PET-OMat-S (machine-learned potential) run on ordered PdGe0.5Si0.5 (Pmn21) finished: Voigt–Reuss–Hill shear modulus = 44.80 GPa, isotropic Young's modulus in the Voigt–Reuss–Hill (VRH) scheme = 121.0 GPa, Poisson's ratio (Voigt–Reuss–Hill average) = 0.350, polycrystalline longitudinal elastic wave velocity vl = 4.861 km s⁻¹, polycrystalline shear wave velocity = 2.335 km s⁻¹, Debye temperature ΘD from the average sound velocity = 311.2 K
PBE run on Ca1 F8 Mg1 Sr2 (I4/mmm) finished: effective mass of electrons = 0.56 m₀
PBE run on Pb3 S2 Sn1 Te2 (P4/mmm) finished: E_f = -0.36 eV per atom
LDA run on ordered Hf0.5Zr0.5SSe (C2) finished: effective mass of electrons = 0.87 m₀
r²SCAN run on Al1 O3 Y1 (R-3c), (11-20)-oriented surface, 8.0 Å slab finished: surface energy per unit area = 1.52 J m-2
PBE+D4 run on Ga6 S2 Se1 Te3, 2D sheet (remark: doubtful: it includes the strain energy of another functional's geometry) finished: enthalpy of mixing from the two-dimensional end members Ga2TeSe and Ga2TeS of the same structure type = 0.562 meV atom⁻¹
rev-vdW-DF2 run on Cr1 O6 W1 (P4/n), 2D sheet, N = 2 layers (remark: doubtful: the gap is so narrow that the bands may be crossed or inverted) finished: computed bandgap = 0.09 eV
PBEsol run on Fe3 In1 O6 (R3), neutral v_{Fe} (site 1 of 3), 40-atom simulation cell finished: DOS within ~0.4 eV of EF = 0.665 states/eV per atom, spin polarization P close to the Fermi level = -59.57 %, M_tot per cell = 26.05 Bohr magnetons, max. atomic spin moment ms = 3.447 Bohr magnetons